## a-In–Ga–Zn–O with cation ratio In:Ga:Zn = 2:1:2, O atom (neighbours Zn at 2.00 Å (which has 4 O), Zn at 2.03 Å (4 O), In at 2.08 Å (4 O), In at 2.20 Å (5 O); 2.93 Å from the defect) at an O vacancy (charge 0; the missing O was bonded to 2 In and 2 Zn; nearest metals Zn at 1.8 Å, In at 1.9 Å, Zn at 2.2 Å, In at 2.5 Å and In at 2.9 Å), convolved with a 1 eV broadening function, energies calibrated on the observed peak of ZnO
r2SCAN with a full core hole results
remark: not checked against measurements; a learned potential made the glass; it may ionize in a larger cell
peak absorption cross section at the oxygen K edge (1st peak out of 4): 1.09 Mb
cross section at the 2nd of 4 maxima in the O K-edge NEXAFS: 0.92 Mb
oxygen K-edge X-ray absorption cross section at peak 3 of 4: 0.50 Mb
O K-edge XAS intensity at the top of peak 4 of 4 (as a cross section): 0.48 Mb

## α-cristobalite SiO2(101) with 4.9 single silanols per nm², after adsorbing 4.9 HCl per nm², 1.63 nm² cell
HSE06//r2SCAN+rVV10 results
vacuum-level shift ΔE_vac from the unmodified surface, with the slab-interior potential as reference: 1.02 eV

## OH-terminated amorphous InGaZnO4 (6.9 OH/nm²), reaction O-ZnEt* + H2O → O-Zn(OH)* + C2H6 (co-reactant's ligand exchange; following O-H* + ZnEt2 → O-ZnEt* + C2H6; the grafted Zn is bonded to two O of the surface), 1.16 nm² surface cell
rev-vdW-DF2//r2SCAN+rVV10 results
remark: not checked against measurements; one patch of a glass that a learned potential made
adsorption energy of the reactant before it reacts (negative values mean binding): -0.84 eV
E(separated products) − E(separated reactants): -0.14 eV
reaction energy from separated reactants to separated products, best site found: -0.80 eV
energy of reaction from isolated reactants to adsorbed products, before any product desorbs: -0.42 eV
product desorption energy: 0.28 eV

## Al(N(CH3)2)2F adsorbed on Al/Rh-terminated RhAl(110)
rev-vdW-DF2 results
shortest adsorbate-to-substrate Al–Rh bond distance: 2.45 Å
shortest Al-Al bond length at the adsorbate/surface interface: 2.94 Å
shortest adsorbate-to-substrate N–Al bond distance: 2.04 Å
r(Al–N) within the adsorbate: 1.98 Å
largest C-N bond length inside the adsorbate: 1.49 Å
r(Al–F) within the adsorbate: 1.69 Å

## gas-phase dissociative electron attachment e⁻ + CF3C≡CF → CF3 + C2F⁻, parent molecule: tetrafluoropropyne
B2GP-PLYP-D3(BJ)//ωB97X-D3(BJ) results
remark: not checked against measurements
thermodynamic threshold energy at 0 K: 2.18 eV

## fully strained (unrelaxed in-plane) epitaxial Ni layer on Ag(100), 2 ML
r2SCAN+rVV10 results
work function Φ: 4.67 eV
minimum first-layer–substrate Ag distance: 2.69 Å
Bader charge q per atom, first atomic layer: -0.01 e
abs(ms) per atom in the topmost layer, Hirshfeld partitioning: 0.90 μB
top-layer εd relative to EF: -1.57 eV

## dangling bond of N3≡Ga• type near the GaN(0001)/Al2SiO5 interface, Al2SiO5 on Ga-face GaN(0001), 0.8 Å into GaN from interface 1, Fermi energy at the GaN valence band edge, with respect to H2 molecules
DFT (r2SCAN) results
remark: one site in one model; not checked against measurements
E_f from the H-passivated site, q = +1: -1.41 eV
E_f from the H-passivated site, q = 0: 0.82 eV
E_f from the H-passivated site, q = -1: 3.73 eV

## initially bare Cu(111), after adsorbing 1.5 F per nm², 0.66 nm² cell
r2SCAN+rVV10 results
remark: from a provisional projection
⟨ICOHP⟩ of intact Cu–Cu back bonds, before modification, surface Cu sites taking up 1 added F: -0.86 eV
mean ICOHP per intact Cu–Cu back bond in the modified surface, surface Cu carrying 1 added F: -0.78 eV